We ran DFT (r2SCAN) on a (10-10) slab of Mg3Y3IrPt2 (P-62m) (6.3 Å thick film) and found that its mean nearest-neighbour distance is 2.744 Å, its distance between the top and bottom atomic planes of the slab is 4.819 Å and its minimum interatomic distance is 2.648 Å.
We ran DFT (r2SCAN) on the (0001) surface of Y2Pt6P (R-3m) (17.0 Å film) and found that its mean nearest-neighbour distance is 2.483 Å, its distance between the top and bottom atomic planes of the slab is 14.68 Å and its minimum interatomic distance is 2.340 Å.
When the (001) surface of Rh3Ni4 (I4/mmm) (12.2 Å film) is calculated with DFT (r2SCAN), the mean nearest-neighbour distance is 2.513 Å, the distance between the top and bottom atomic planes of the slab is 10.38 Å and the minimum interatomic distance is 2.487 Å.
When a (110) slab of MgPd5Ag4 (P4/mmm) (4.5 Å thick film) is calculated with DFT (r2SCAN), the mean nearest-neighbour distance is 2.707 Å, the distance between the top and bottom atomic planes of the slab is 2.676 Å and the minimum interatomic distance is 2.650 Å.
We ran DFT-PBEsol on a (100) film of HfGeTe (about 10 Å thick, with Si for the outermost Ge) and found that its mean nearest-neighbour distance is 2.778 Å, its geometric thickness (center to center of the outermost atoms) is 8.003 Å and its nearest-neighbor distance between a substituted site and the rest of the film is 2.615 Å.
When the (110) surface of AgCu4 (I4/mmm) (3.8 Å film) is calculated with DFT (r2SCAN), the mean nearest-neighbour distance is 2.454 Å, the distance between the top and bottom atomic planes of the slab is 2.134 Å and the minimum interatomic distance is 2.393 Å.
We ran DFT (r2SCAN) on the (101) surface of CaNi4Sn2 (I4/mcm) (10.9 Å film) and found that its mean nearest-neighbour distance is 2.518 Å, its distance between the top and bottom atomic planes of the slab is 9.999 Å and its minimum interatomic distance is 2.304 Å.
When a (110) slab of Ca2Hf3O8 (C2/m) (5.5 Å thick film) is calculated with DFT (r2SCAN), the mean nearest-neighbour distance is 2.008 Å, the distance between the top and bottom atomic planes of the slab is 4.362 Å and the minimum interatomic distance is 1.861 Å.
When a (101) slab of TaIr4Al5 (P4/mmm) (8.7 Å thick film) is calculated with DFT (r2SCAN), the mean nearest-neighbour distance is 2.515 Å, the distance between the top and bottom atomic planes of the slab is 7.905 Å and the minimum interatomic distance is 2.447 Å.
We ran hybrid DFT (HSE06) on a (100) slab of Ga2AlAs3 (C2) (6.0 Å thick film) and found that its mean nearest-neighbour distance is 2.444 Å, its distance between the top and bottom atomic planes of the slab is 4.475 Å and its minimum interatomic distance is 2.431 Å.
We ran DFT-PBEsol on a thin (10-10)-oriented layer of CoPt (roughly 9 Å in thickness, outermost Pt sites occupied by Pd) and found that its mean nearest-neighbour distance is 2.467 Å, its geometric thickness (center to center of the outermost atoms) is 7.354 Å and its nearest-neighbor distance between a substituted site and the rest of the film is 2.565 Å.
When a thin (001)-oriented layer of Co2Pt (roughly 11 Å in thickness, outermost Co sites occupied by Rh) is calculated with DFT-PBEsol, the mean nearest-neighbour distance is 2.547 Å, the geometric thickness (center to center of the outermost atoms) is 9.080 Å and the nearest-neighbor distance between a substituted site and the rest of the film is 2.553 Å.